First-principles data

Task: estimate the r²SCAN result for Si on Ru's site in hcp Ru (space group P63/mmc) (remark: the same calculation in PBEsol missed its lab check).
Answer: defect relaxation volume -1.0 Å^3, dE_f/dε for biaxial strain in the (001) plane, tension positive 52 meV/% and strain derivative of the defect formation energy under uniaxial tension along [100] 19 meV/%

Q: What does HISS give for a single N-for-O substitution in an amorphous oxide with cation composition In:Ga:Zn = 2:1:3 (mean value over the sites) (remark: a learned potential made the glass; not checked against measurements, and a related check on crystals missed)?
A: The trap depth Ec − Et (+1/−1) is 0.99 eV and the trap level Et − Ev (+1/−1) is 2.12 eV.

Q: What does r2SCAN-D4/SMD//B3LYP-D4 give for the wet-etch step in which aqueous F⁻ breaks the Si-O bond of the SiO2 cluster model Si(OSiH3)3-OSiH3 (plus 3 explicit H2O, etchant conc. 1 M, proceeding associatively) (remark: this method missed its lab check; the change with temperature is unreliable)?
A: The log10 of the pseudo-first-order Eyring rate constant per bond in s⁻¹ at 80 °C and 1 mol/L etchant is 0.0.

Task: estimate the ωB97M-V//ωB97X-D3(BJ) result for the gas-phase dissociation SeH(NEtMe)⁻ (in loosely held pieces) → SeH + NEtMe⁻ (remark: not checked against measurements).
Answer: fragmentation energy at 0 K 1.88 eV

Q: What does r2SCAN+rVV10 give for antipolar Pbca HfO2 doped with 6.25 cat.% Si that successively fills adjacent cation planes perpendicular to the b axis of the polar phase (Hf30Si2O64 cell at its equilibrium lattice parameters) (remark: not checked against measurements)?
A: The energy referenced to the polar Pca21 structure is 12.0 meV per formula unit.

Task: estimate the ωB97M-V//ωB97X-D3(BJ) result for the gas-phase dissociative electron attachment e⁻ + MoO2ClI → MoOClI⁻ + O (remark: not checked against measurements; unsure, as CCSD(T) disagrees).
Answer: 0 K thermochemical threshold energy 3.35 eV

Q: What does r2SCAN+rVV10 give for Ni ad-cluster of 2 atoms on Ta(110) (putative global minimum, unreacted with the surface) (remark: this method missed its lab check)?
A: The cluster binding energy per atom vs. separated adatoms on the surface (positive = bound) is 0.03 eV, the binding energy of one atom to the rest of the adsorbed cluster, relative to an isolated adatom (positive if bound) is 0.07 eV, the ΔE per atom relative to bulk metal is -0.14 eV and the cluster binding energy per atom with respect to atoms in vacuum (> 0 if bound) is 4.99 eV.

Q: What does a collision-limit estimate on ωB97M-V//PBE0-D3(BJ) give for the gas-phase reaction ScEtCl2 → ScCl2 + Et (remark: not checked against measurements)?
A: The log₁₀ of the upper-bound high-pressure-limit rate coefficient in s⁻¹ at 200 °C is -11.1, the log₁₀ of the upper-bound high-pressure-limit rate coefficient in s⁻¹ at 300 °C is -5.8 and the log₁₀ of the upper-bound high-pressure-limit rate coefficient in s⁻¹ at 400 °C is -2.1.